Simulation summary

r2SCAN + Boltzmann transport with a constant mean free path gives pyrite-type OsO2 (geometry optimized at the r²SCAN level) (remark: this method missed its lab check) an ordinary Hall coefficient R0 in the weak-field limit at 295 K (negative for electron-like carriers) of 5.79 ×10⁻¹⁰ m³/C.
r2SCAN+rVV10 predicts that a free-standing (100) slab of tetragonal (P42/nmc) ZrO2 with 8 cation layers (indexed using lattice parameters 3.6, 3.6 and 5.2 Å, applied biaxial strain of +3%, nothing adsorbed) (remark: not checked against measurements; the film left that phase as it relaxed, and what it became depends on the search) has a mean bond length in cation plane 1 from each surface, averaged over both sides of 2.121 Å, a mean bond length in cation plane 2 from each surface, averaged over both sides of 2.144 Å, a mean bond length in cation plane 3 from each surface, averaged over both sides of 2.118 Å and a mean bond length in cation plane 4 from each surface, averaged over both sides of 2.128 Å.
DD-PBE0 on HSE06 geometries gives the complex formed by a substitutional Mg impurity at the Zn site and the Zn vacancy in wurtzite ZnO (charge 0, spin 1, about C1 symmetry, nucleus: Zn with 4 O at 1.94 to 2.01 Å, 2.01 Å from the atom with the most spin) a CQ(⁶⁷Zn) of 17.6 MHz and a local spin population from Voronoi analysis of 0.006 electrons.
r2SCAN predicts that amorphous Ga2O3 containing an F_i defect (site where it relaxes to a fluoride ion in charge state -1, F coordinated to two Ga atoms at 1.96 and 2.24 Å, EF at the CBM, relative to ½F2) (remark: a learned potential made the glass; not checked against measurements; one site in one model) has a defect formation energy, q = -1 of -4.10 eV.
transition-state theory on r2SCAN+rVV10 predicts that the reaction HfCp(NMe2)3 → C11H22HfN3* + H* (by C-H scission; HfCp(NMe2)3 = (cyclopentadienyl)tris(dimethylamido)hafnium) at a full inhibitor layer of C6H6 (bound by C6H6 → C6H5* + ½ H2; 2.7 per nm²) on clean W(110) (1.48 nm² slab cell, gas phase at 10 Pa) (remark: not checked against measurements; a product has no bond to the surface, and might desorb; assumes that the H is carried off; with estimated vibrations) has a log10(net TOF / s⁻¹) at 150 °C, without competing reactions of -13.9, a log10(net TOF / s⁻¹) at 250 °C, without competing reactions of -12.6 and a log10(net TOF / s⁻¹) at 350 °C, without competing reactions of -11.7.
HSE06 gives Li and Al co-doped wurtzite ZnO (4.17% and 4.17% of cation sites, respectively) (σ = 0, single SQS configuration, Zn44Li2Al2O48) (remark: not checked against measurements) an electromechanical coupling factor kt² of 7.2 %.
RPBE//rev-vdW-DF2 gives Al(CH3)3Cl adsorbed on NiAl(110) exposing both Al and Ni atoms (remark: the same calculation in rev-vdW-DF2 missed its lab check) a formation energy relative to Al(s), CH4(g), HCl(g) and H2(g) of 1.47 eV.
r2SCAN predicts that an O atom (bonded to 2 In and 2 Ga; 2.59 Å from the defect) at an O vacancy holding two H (charge 0; as two H on metals; the missing O was bonded to 2 In and 1 Zn; nearest metals In at 2.0 Å, Zn at 2.1 Å, In at 2.1 Å, Zn at 3.6 Å and Zn at 3.6 Å) in a-InGaZnO4 at a low density of 5.53 g/cm³ (remark: not checked against measurements; a learned potential made the glass; with the core hole its sign may differ) has an initial-state contribution to the O 1s binding energy shift from the average over O atoms in the defect-free film of 0.07 eV and a ΔEB(O 1s, initial state) with respect to the same site in the defect-free cell of 0.10 eV.
r2SCAN predicts that TiN(001)/m-ZrO2(010)/TiN(001) stack with an interstitial O (at a depth of 4.1 Å into the electrode from interface 1, 9.2×10¹³ cm⁻²) (remark: one site in one model; the defect moves or rebonds away from this site; only metastable here; not checked against measurements) has an E_form (EF = electrode Fermi level, μ referenced to molecular O2) of 1.49 eV.
ωB97M-V//ωB97X-D3(BJ) predicts that the gas-phase dissociation InEt(hmds) → InEt + hmds (hmds: bis(trimethylsilyl)amido) (remark: not checked against measurements) has a dissociation energy at 0 K of 2.12 eV.
LAK on r2SCAN geometries predicts that an O atom (bonded to 2 In and 1 Ga; 2.64 Å from the defect) at interstitial H (charge +1; as a hydroxyl; nearest metals Zn at 2.4 Å, Zn at 2.5 Å, Ga at 2.6 Å, In at 2.7 Å and In at 2.8 Å) in amorphous In-Ga-Zn oxide (In:Ga:Zn = 4:2:3) (remark: such values missed their lab check; a learned potential made the glass) has a ¹⁷O C_Q of 4.62 MHz.
PBEsol on r2SCAN geometries gives Ru diffusion via vacancies in Os [No. 194] (substitutional on the Os site, paired with V_Os) (remark: the same calculation in r2SCAN missed its lab check on differences between solutes) a Q with thermal equilibrium vacancies of 6.71 eV and a diffusion activation energy at constant vacancy concentration of 3.23 eV.
RPBE ΔSCF on r2SCAN+rVV10 geometries predicts that a surface Al atom (bonded to 6 Ru and 4 Al, and to Ta of the adsorbate; level with the adsorbate-free surface's top heavy atom) beside intact adsorbed TaF5 on clean (110) surface of RuAl (adsorption density 1.00 nm⁻²) (remark: its lab check passed, but had no case like this; its calibration, in a metal, may not carry over) has an Al 2p3/2 BE (vs. EF, one-point calibration to experiment) of 71.90 eV.
LDA on r2SCAN+rVV10 geometries predicts that an unsupported (110) nanosheet comprising 8 cationic layers of c-HfO2 (Fm-3m) (adsorbate density 2 H2O/36 Å² on each face) (remark: not checked against measurements; the film left that phase as it relaxed, and what it became depends on the search) has a slab energy in excess of the bulk crystal and free H2O at 0 K, divided by the total area of both surfaces of -0.461 J/m² and a relative energy ΔE taking the bulk m-phase (P21/c) and isolated H2O at 0 K as zero of 36.8 meV per cation.
ωB97M-V//ωB97X-D3(BJ) predicts that the gas-phase dissociative electron attachment e⁻ + InMe3(py) → InMe2(py)⁻ (as loosely held pieces) + CH3 (py: pyridine) (remark: not checked against measurements) has an Eth (thermochemical, 0 K) of 1.93 eV.
PBE0-D3(BJ) on r2SCAN+rVV10 geometries predicts that one CH4 molecule in hydrogenated amorphous silicon nitride (SiN:H) with 20% H (modelled as Si44N62H26) (remark: not checked against measurements; the glass is a bond-switching model) has a gas permeation barrier, taken as the maximum insertion energy along the easiest path through the glass with respect to the free gas (median of 5 supercells) of 3.45 eV and a median diffusion barrier over 5 cells (highest point on the lowest-barrier path through the glass, relative to the lowest-energy site) of 3.18 eV.
PBE0-D3(BJ) predicts that the gas-phase reaction Zn(OMe)2 → ZnH(OMe) + HCHO has an imaginary frequency of the transition state (absolute value) of 515 1/cm, a C-H distance of the breaking bond at the TS of 1.653 Å, a Zn-O distance of the breaking bond at the TS of 2.049 Å and a length of the incipient Zn-H bond at the first-order saddle point of 1.618 Å.
HSE06-D3(BJ)//r2SCAN+rVV10 gives the reaction O-H* + MoO2Cl2 → O-MoO2Cl* + HCl (first ligand exchange) on AlN(10-10) with OH on every surface Al and H on every surface N, one per atom (surface supercell of 0.93 nm²) (remark: r2SCAN+rVV10 missed its lab check on barriers) an activation barrier from the adsorbed state of 1.01 eV, a relative energy of the transition state (zero = separated reactants) of -0.72 eV, an Eb,rev referenced to the adsorbed products of 0.19 eV and an overall energy barrier including desorption (largest rise from any state to a later one) of 1.12 eV.
optB88-vdW//r2SCAN+rVV10 predicts that bis(ethylcyclopentadienyl)ruthenium adsorbed on a full inhibitor layer of 3-hexyne (bound by hexyne → C6H9* + ½ H2; 3.3 per nm²), less one molecule per cell, on clean Mo(110) (supercell area of 1.54 nm²) (remark: not checked against measurements) has an energy change on adsorption of the intact molecule (negative if bound) of -0.87 eV.
r2SCAN+rVV10 gives (In, Mo) co-doped anatase TiO2 (2 In_Ti + 1 Mo_Ti in 8 f.u.) (lowest-energy config. found, stress σ = 0, s.g. P1, ideal anatase axes a ≤ b) (remark: not checked against measurements; the cell is polar, so this may be a frozen ferroelectric's response; includes local shifts around the defects) an ionic polarisation using formal charges of 3.8 μC cm⁻².
optB88-vdW//r2SCAN+rVV10 predicts that the reaction Mo(PhEt)2 → Mo(PhEt)* + PhEt (Mo(PhEt)2 = bis(ethylbenzene)molybdenum) on a-Al2O3 slab with 7.2 surface OH per nm² (supercell area of 2.22 nm²) (remark: r2SCAN+rVV10 missed its lab check on barriers; a lower path may exist; one patch of a glass that a learned potential made; other bonds change too; the saddle may be that of another motion; the slab has a lower form) has an Ea from the adsorbed state of 2.16 eV and a ΔETS (vs. separated reactants) of 0.84 eV.
transition-state theory on optB88-vdW//r2SCAN+rVV10 predicts that the reaction [C2H3O2]* + Ru(EtCp)(NC4H4) → EtCp* + [C2H3O2]Ru(NC4H4) (Ru(EtCp)(NC4H4) = (ethylcyclopentadienyl)(pyrrolyl)ruthenium) at a full inhibitor layer of acetic acid (bound by AcOH + OH* → C2H3O2* + H2O; 3.4 per nm²), less one molecule per cell, on amorphous SiO2 with 4.1 OH per nm² (1.45 nm² cell, gas at 10 Pa) (remark: not checked against measurements; from a constrained structure, not a true saddle; one patch of a glass that a learned potential made; the slab has a lower form; with estimated vibrations) has a log10 of the forward rate constant from the adsorbed state (s⁻¹) at 250 °C of -19.8.
HSE06 gives a substitutional Sb impurity at the Si site in sinoite (Si2N2O) (charge 0, spin 1/2, about C1 symmetry, nucleus: Sb with 1 O at 1.98 Å and 3 N at 1.99 to 2.02 Å, part of the defect and with the most spin) a f-projected spin magnetization within the atom's PAW sphere of 0.018 electrons.
HISS + transition-state theory with a kT/h prefactor gives host-network oxygen near the interface of a-InGaZn4O7 covered by a-HfO2 (1.8 Å into the amorphous HfO2 from interface 2, total charge +1, reaction: O-H → H on another O, sought towards the channel's middle) (remark: one path at one site in one model; not checked against measurements) a log10 of the ZPE-corrected forward rate constant in s⁻¹ at 125 °C of 3.6 and a log10 of the ZPE-corrected forward rate constant in s⁻¹ at 400 °C of 7.6.